HfTiS6 (Pm) was studied in a calculation of effective masses (r2SCAN on HSE06+D3's structure, without spin-orbit coupling), where its effective hole mass m_h* along the direction of smallest mass equals 0.39 m0, its highest hole effective mass in any crystal direction equals 3.90 m0, its m*_DOS,h equals 2.04 m0, its energy separation between the highest and second-highest valence bands at the VBM k-point equals 0.32 eV and its closest approach in energy of the top valence band to the next lower band around the VBM equals 0.00 eV. Within DFT (r2SCAN), Ca2PF (Pmmn) is found to have an effective hole mass m_h* along the direction of smallest mass of 0.17 m0, a m*_DOS,h of 1.70 m0, an energy separation between the highest and second-highest valence bands at the VBM k-point of 0.05 eV, a closest approach in energy of the top valence band to the next lower band around the VBM of 0.00 eV and an energy separation between the VBM and the opposite-spin valence band edge of 0.00 eV.